| formula | space group | case | theory | remark | result | expt. |
|---|---|---|---|---|---|---|
| In<sub>2</sub>SeS | R3m | - | GAM | doubtful: it relaxed to a cell whose proportions differ from the given one's by over 8% | directional harmonic mean hole mass ⟨1/m<sub>h</sub>*⟩⁻¹ 0.281 m_e | - |
| inverse perovskite Ca<sub>3</sub>SnO | - | +2.25% biaxial strain in the (110) plane, other dimensions held | GGA-PBEsol | - | E<sub>strain</sub> 9.353 meV/atom; average in-plane normal stress (+ tensile, − compressive) 3.092 GPa | - |
| tetragonal scheelite bismuth orthovanadate | - | -2% biaxial strain in the (001) plane | r²SCAN | - | E<sub>strain</sub> 7.674 meV/atom; average in-plane normal stress (+ tensile, − compressive) -4.942 GPa | - |
| HgZnSe<sub>2</sub> | Pmc2<sub>1</sub> | - | r2SCAN+SOC | - | cell volume per atom 25.8 Å^3/atom | - |
| Cu<sub>3</sub>Sn | P6<sub>3</sub>/mmc | -1% biaxial strain in the (0001) plane | LDA | - | average in-plane normal stress (+ tensile, − compressive) -2.045 GPa | - |
| CsNaLiLaI<sub>6</sub> | R3 | - | r²SCAN | - | relative permittivity ε<sub>r</sub> (electronic contribution, averaged over directions) 3.376; orientationally averaged refractive index in the long-wavelength limit 1.837; birefringence Δn (n<sub>e</sub> − n<sub>o</sub>) -0.025 | - |
| K<sub>2</sub>SCl<sub>6</sub> | C2/m | - | r²SCAN | - | unit-cell parameter a 11.94 Å; unit-cell parameter b 6.895 Å; lattice parameter c 6.896 Å; volumetric mass density 2.313 g/cm³; mean nearest-neighbour (NN) spacing 2.569 Å; ∠(a, c) of the conventional cell 125.3 deg | - |
| SrCa<sub>2</sub>As<sub>2</sub>P | Amm2 | - | r²SCAN | - | highest phonon frequency at q = 0 for the cell used in the calculation 373.2 1/cm; E<sub>mix</sub> (ref. Ca<sub>3</sub>As<sub>2</sub>P and Sr<sub>3</sub>As<sub>2</sub>P, both P-62m) 11.14 meV/atom | - |
| NbVInC | P-3m1 | - | PET-OMAD-S (machine-learned potential) | - | arithmetic mean of the Voigt and Reuss shear moduli 89.08 GPa; VRH-averaged elastic modulus E 222.5 GPa; C11 259.6 GPa; C12 80.05 GPa; C13 98.55 GPa; C33 257.9 GPa | - |
| TiAu5 | Cmmm | - | HISS | - | net magnetic moment μ 0.19 μB per atom | - |
| AlBN<sub>2</sub> | Pmn2<sub>1</sub> | - | PET-OMAD-S (machine-learned potential) | without LO-TO splitting | top zone-centre optical mode 1012 1/cm | - |
| CaF2-type PtGa<sub>2</sub> | - | +2% uniaxial strain along [001], other dimensions held | r²SCAN | - | calculated band-gap energy 0.00 eV | unstrained PtGa2 (CaF2 type, Fm-3m): band gap = 0 eV (a metal, no gap) |
| MgScCu<sub>2</sub>Ga<sub>2</sub> | P-3m1 | - | RPA@r2SCAN | - | formation energy -0.38 eV per atom | - |
| CsZnTlF<sub>4</sub> | I4mm | - | GGA-PBEsol | - | frequency of the lowest Γ-point optical mode (negative values denote imaginary frequencies) 32.55 1/cm | - |
| BaAu2SnO2Se2 | C2 | - | GGA-PBEsol | without LO-TO splitting | top zone-centre optical mode 565 1/cm | - |
| Sc<sub>2</sub>Zr<sub>2</sub>O<sub>7</sub> | Fd-3m | - | MACE-MPA-0 (machine-learned potential) | - | polycrystalline P-wave velocity 7.411 km s⁻¹; aggregate shear-wave velocity V<sub>S</sub> 3.931 km s⁻¹; θ<sub>D</sub> from elastic constants 563.9 K | - |
| HfTaC2 | R-3m | - | r2SCAN-L | - | DOS within ~0.2 eV of E<sub>F</sub> 0.281 states/eV per atom; average band velocity magnitude at E<sub>F</sub> 7.396 10⁵ m/s | - |
| Co<sub>5</sub>Ge | P2/m | - | AM05 | - | DOS within ~0.4 eV of E<sub>F</sub> 1.314 states/eV per atom; DOS spin polarization near E<sub>F</sub> -55.05 %; largest local magnetic moment (spin contribution) 1.424 μB | - |
| Ti<sub>2</sub>TaSn | Fm-3m | - | LAK | - | cell volume per atom 18.4 Å^3/atom | - |
| Al4P3Sb | Amm2 | - | optPBE-vdW | - | cell volume per atom 23.1 Å^3/atom | - |
| KTlI2 | R3m | +4.5% uniaxial strain along [11-20] | GGA-PBEsol | without LO-TO splitting | top zone-centre optical mode 106 1/cm | - |
| B6AsP3Sb2 | P1 | - | r²SCAN | - | volumetric mass density 4.741 g/cm³; mean nearest-neighbour (NN) spacing 2.014 Å; unit-cell parameter a 5.887 Å; unit-cell parameter b 5.888 Å; lattice parameter c 5.897 Å; mean interatomic distance between arsenic and its 4 nearest neighbouring atoms 2.080 Å | - |
| KLaO<sub>2</sub> | P6<sub>3</sub>/mmc | - | HSE | - | calculated band-gap energy 5.24 eV | - |
| MoSTe | Cm | +1.5% uniaxial strain along [010] | HSE06+D3(BJ) | - | calculated band-gap energy 1.04 eV | - |